First-principles data

crystal; space group; case; theory; remark; surface energy [J m⁻²]
Ta-Mo-Co compound Ta2MoCo9; R-3m; (0001) slab, 18.4 Å thick film; DFT-r2SCAN; doubtful: it includes the strain energy of another functional's geometry; 3.06
PtPb; P63/mmc; (11-20) surface, 4.3 Å film; SevenNet-l3i5 (machine-learned potential); -; 0.49
wurtzite ZnO; P63mc; (11-20) surface, 8.2 Å film; MACE-MPA-0+D3(BJ) (machine-learned potential); -; 1.26
BaMn2Sb2; I4/mmm; (101) surface, 8.4 Å film; DFT-r2SCAN; "not the ground state; doubtful: it includes the strain energy of another functional's geometry"; 1.04
HfWFe2; P4/mmm; (110) surface, 6.4 Å film; MACE-MPA-0 (machine-learned potential); -; 2.22
(001) β-PtI2 surface; P21/c; 13.4 Å thick film; DFT (LDA); doubtful: it includes the strain energy of another functional's geometry; 0.56
(110) B1 ZrN surface; -; 8.0 Å thick film; DFT (LDA); -; 3.14
sodium chromium selenide (NaCrSe2); R-3m; (11-20) slab, 7.6 Å thick film; revPBE; doubtful: it includes the strain energy of another functional's geometry; 0.50
chromium iron telluride (CrFeTe2); Imm2; (010) slab, 5.7 Å thick film; DFT (LDA); doubtful: it includes the strain energy of another functional's geometry; 1.09
TiVGe4; F222; (110) surface, 4.3 Å film; DFT-PBE; -; 0.95
(110) ordered Sn0.5Ge0.5Sb surface; I-42d; 8.6 Å thick film; DFT-PBEsol; -; 0.38
potassium manganese iron arsenide (KMnFeAs2); Cmme; (110) slab, 4.9 Å thick film; DFT-PBEsol; -; 1.04
Mg5ZnO6; C2/m; (100) surface, 19.0 Å film; DFT-PBEsol; -; 1.00
(10-10) delafossite CuInO2 surface; R-3m; 5.7 Å thick film; DFT (LDA); doubtful: it includes the strain energy of another functional's geometry; 1.59
(110) D03 Fe3Ni surface; -; 6.0 Å thick film; MEAM (force field); -; 2.21
Pb-Ti compound PbTi3; P63/mmc; (0001) slab, 4.7 Å thick film; rSCAN; doubtful: it includes the strain energy of another functional's geometry; 1.38